First-principles data

KCuTe (P63/mmc, hexagonal)
functional: strained cells' stresses (r2SCAN)
longitudinal modulus used as AMSET input: 61 GPa

AsSe2 (P21, monoclinic), temperature: 600, bands: hse06, carriers: holes, doping: 19
functional: strained cells' stresses (r2SCAN+rVV10)
longitudinal modulus used as AMSET input: 33 GPa

GaS2 (P-1), temperature: 900, bands: hse06, carriers: electrons, doping: 19
functional: strained cells' stresses (r2SCAN)
longitudinal modulus used as AMSET input: 34 GPa

NbI2Br2 (Immm, orthorhombic), temperature: 900, carriers: holes, doping: 19
functional: strained cells' stresses (r2SCAN+rVV10)
longitudinal modulus used as AMSET input: 33 GPa